First-principles data

Q: What does HSE06 give for lacunar spinel Mo4AlS8 (F-43m, No. 216)?
A: The largest spin moment on one atom is 0.239 μB.

Task: estimate the HSE06 result for indium gallium arsenide (In5GaAs6) (Cm, No. 8) (+2.4% (001) biaxial strain) (remark: doubtful: the gap is so narrow that the bands may be crossed or inverted).
Answer: calculated smallest direct gap 0.168 eV